Calculated properties

Ge at an Zr site in a-Ru50Zr50, mean of the per-site values
functional: RPBE on r²SCAN geometries
remark: the same calculation in r2SCAN missed its lab check; a learned potential made the glass; only 1 site gave a value; sites were chosen for an easy hop of the host's atom
Q − Q_self for the vacancy hop, with Zr as the self-diffusing atom (barrier difference less binding): -0.25 eV